Calculated properties

When HfCoNiSi2 (I-4m2) is calculated with PET-OMat-S (machine-learned potential), the frequency of the lowest Γ-point optical mode (negative values denote imaginary frequencies) is 135.3 cm⁻¹.

When beta-Sn3N4 (P63/m) is calculated with PET-OMAD-S (machine-learned potential), the frequency of the lowest Γ-point optical mode (negative values denote imaginary frequencies) is -267.3 cm⁻¹.

When InGaSSe (R3m, No. 160) is calculated with PBE+D3(BJ), the frequency of the lowest Γ-point optical mode (negative values denote imaginary frequencies) is 49.87 cm⁻¹.

When YbZrSi2 (Amm2, No. 38) is calculated with MACE-MPA-0 (machine-learned potential), the frequency of the lowest Γ-point optical mode (negative values denote imaginary frequencies) is 123.5 cm⁻¹.

When NiCuAl2 (P4/mmm, No. 123) is calculated with MACE-MPA-0 (machine-learned potential), the frequency of the lowest Γ-point optical mode (negative values denote imaginary frequencies) is 133.7 cm⁻¹.

We ran SevenNet-0 (machine-learned potential) on Ga5AsSb4 (Imm2, No. 44) and found that its frequency of the lowest Γ-point optical mode (negative values denote imaginary frequencies) is 43.68 cm⁻¹.

When Sn3SSe5 (Cm, No. 8) is calculated with MACE-MPA-0+D3(BJ) (machine-learned potential), the frequency of the lowest Γ-point optical mode (negative values denote imaginary frequencies) is 34.16 cm⁻¹.

We ran PET-OMAD-S (machine-learned potential) on In2AlP2As (P3m1, No. 156) and found that its frequency of the lowest Γ-point optical mode (negative values denote imaginary frequencies) is 41.11 cm⁻¹.

When InGaSe2 (P-3m1, No. 164) is calculated with PBE+D3(BJ), the frequency of the lowest Γ-point optical mode (negative values denote imaginary frequencies) is 17.81 cm⁻¹.

We ran SevenNet-l3i5 (machine-learned potential) on TiPtSi2 (Pmn21) and found that its frequency of the lowest Γ-point optical mode (negative values denote imaginary frequencies) is 40.45 cm⁻¹.

We ran PET-MAD-S 1.6 (machine-learned potential) on VSiC2 (P3m1, No. 156) and found that its frequency of the lowest Γ-point optical mode (negative values denote imaginary frequencies) is 129.2 cm⁻¹.

We ran PET-OMat-S (machine-learned potential) on In2GaAl2Sb5 (R3m) and found that its frequency of the lowest Γ-point optical mode (negative values denote imaginary frequencies) is 27.41 cm⁻¹.

When In2PBr (Pmn2_1, No. 31) is calculated with PET-OMAD-S (machine-learned potential), the frequency of the lowest Γ-point optical mode (negative values denote imaginary frequencies) is 34.48 cm⁻¹.

When ZrSiC2 (R3m, No. 160) is calculated with DFT-PBEsol, the frequency of the lowest Γ-point optical mode (negative values denote imaginary frequencies) is 128.5 cm⁻¹.

We ran PET-OMat-S+D3(BJ) (machine-learned potential) on CaCdCl4 (C2/m, No. 12) and found that its frequency of the lowest Γ-point optical mode (negative values denote imaginary frequencies) is 50.91 cm⁻¹.

We ran MEAM (force field) on FeCo6 (R-3m, No. 166) and found that its frequency of the lowest Γ-point optical mode (negative values denote imaginary frequencies) is 65.94 cm⁻¹.